First-principles data

ZnCl(PH3)⁺ formation from gas-phase ZnCl2(PH3) (e⁻ + ZnCl2(PH3) → ZnCl(PH3)⁺ + Cl + 2e⁻) by r²SCAN-D4//ωB97X-D3(BJ) (remark: not checked against measurements) → thermochemical threshold energy at 0 K 10.75 eV
surface reaction SiH2F2_ads → SiHF2_ads + H_ads on single-crystal Ru(0001) by harmonic transition-state theory on RPBE//rev-vdW-DF2 (remark: it probably has a faster way to split; no saddle was found on the path; a reactant or product has no intact minimum) → log10 of the backward rate constant in s⁻¹ (300 °C, per site at unit coverages) -3.2
indium gallium oxide (amorphous, 3 In per 1 Ga), In atom (bonded to 6 O; 3.63 Å from the defect) at an O vacancy (charge +2; the missing O was bonded to 2 In and 1 Ga; nearest metals In at 2.5 Å, In at 2.6 Å, Ga at 2.9 Å, Ga at 3.1 Å and In at 3.5 Å) by r2SCAN meta-GGA (remark: such values missed their lab check, which had only other elements; a learned potential made the glass) → quadrupole coupling C_Q of ¹¹⁵In 200 MHz, field-gradient asymmetry η 0.58
Ruddlesden-Popper Sr5Ti4O13, (001) film clamped to the lattice of SrMoO3, space group Cmc21 by r²SCAN+rVV10 (remark: not checked against measurements) → share of O in the valence band edge 0.98, share of Ti in the conduction band edge 0.91, share of O in the conduction band edge 0.06
Pt(MeCp) adsorbed on Si-terminated PtSi(011) (axes b < a < c) by rev-vdW-DF2 → net Bader charge on the adsorbate -0.97 e, work function change on adsorption (one adsorbate per 1.58 nm²) -0.55 eV, highest harmonic wavenumber of the adsorbate 3113 cm-1
Si dangling bond back-bonded to two Si and one O near the Al2O3/Si(001) interface, 0.6 Å into the Si from interface 1, the upper (001) face of Si against Al2O3 by HISS (remark: one site in one model; the same calculation in HSE06 failed its lab check) → effective correlation energy U (charge 0) 0.62 eV
thermal ALD of Mo on Mo(110) from Mo(N(CH3)2)4, then O2, then NH3, doses: 10 Pa for 2 s then 100 Pa for 10 s then 100 Pa for 10 s, with 5 s purges by a mean-field microkinetic model on RPBE//rev-vdW-DF2 (worse than guessing on published processes) (remark: this model missed its lab check; the model has no sink for the precursor's carbon, so any that stays limits growth; saturation is unsure, as dense layers rebuild the surface; no growth of Mo, with solid Mo4O11 favoured; that may be false, as this functional puts deposition too far uphill) → net Mo growth per cycle (100 °C) 0.00 atoms/nm², net Mo growth per cycle (200 °C) 0.00 atoms/nm², net Mo growth per cycle (300 °C) 0.00 atoms/nm², net Mo growth per cycle (400 °C) 0.00 atoms/nm²
wurtzite GaN alloyed with Sc at 33.3% of the cation sites, (0001) film at +3% biaxial strain, one quasi-random Ga32Sc16N48 cell by r2SCAN meta-GGA (remark: not checked against measurements) → longitudinal sound speed along c at open circuit 6.75 km/s
gallium zinc oxide (amorphous, 2 Ga per 1 Zn), O atom (bonded to 1 Ga and 2 Zn at 1.82 to 1.94 Å), defect-free, quenched sample 2 by HSE06 on r²SCAN geometries (remark: such values missed their lab check; a learned potential made the glass) → quadrupole coupling C_Q of ¹⁷O 5.57 MHz
S_Al at the Σ11 (113)[1-10] symmetric tilt boundary in L1_2-ordered Al3Sc, one solute atom per 1.11 nm² by DFT (PBEsol) (remark: not checked against measurements) → Rice-Wang change in the work of separation per solute atom (negative if embrittling) (solute left where the cleavage finds it) -0.99 eV
InGaZnO4 in a low-density amorphous state at 4.75 g/cm³, O atom (bonded to 1 In, 2 Ga and 1 Zn; to 1 In and 2 Ga without the defect; 2.83 Å from the defect) at interstitial H (charge -1; as H on metal; nearest metals Ga at 1.6 Å, In at 2.9 Å, Zn at 2.9 Å, In at 3.1 Å and Zn at 3.1 Å) by LAK on r²SCAN geometries (remark: such values missed their lab check; a learned potential made the glass; the structure isn't a minimum in HSE06; usually not the lowest form at this charge; includes a lasting rearrangement of the glass) → quadrupole coupling C_Q of ¹⁷O 3.32 MHz
amorphous In-Ga-Zn oxide (In:Ga:Zn = 10:1:1), O atom (bonded to 2 In, 1 Ga and 1 Zn; 2.78 Å from the defect) at an O vacancy holding two H (charge +2; as one H on metal and a hydroxyl; the missing O was bonded to 3 In and 1 Zn; nearest metals In at 1.9 Å, In at 2.3 Å, Zn at 2.6 Å, In at 2.8 Å and In at 3.4 Å) by HSE06 on r²SCAN geometries (remark: such values missed their lab check; a learned potential made the glass) → quadrupole coupling C_Q of ¹⁷O -3.26 MHz